First-principles data

Q: What does HISS give for PtPdS₄ in No. 14?
A: The calculated width of the largest electronic gap close to E_F is 1.826 eV and the calculated HOMO-LUMO gap is 1.826 eV.

Q: What does DFT-PBEsol give for a (100) slab of AgGa₂AsSe₂ in No. 119 (film thickness 6.0 Å) (remark: doubtful)?
A: The work function φ is 4.7 eV.